Calculations on Sn4BiPTe4 (I4) with r2SCAN yield an E_f of -0.2 eV/atom.